First-principles data

The band of the Si-O stretch of OH bonded to Si (mixed with the motion of the slab's own bonds; the lower in wavenumber of 2 such; one mode per cell) at the reacting site before the step Hf-O-H* + SiMe3(NMe2) → Hf-O-SiMe3* + HNMe2 (earlier: HfCl4 binds at O-H and loses Cl as HCl, then H2O replaces the grafted group's Cl with OH, releasing HCl (three times)) on α-cristobalite SiO2(101) with 4.9 single silanols per nm² (1.6 nm² cell) was studied in r²SCAN+rVV10 (remark: not checked against measurements), where its out-of-plane IR intensity per cell equals 58 km/mol.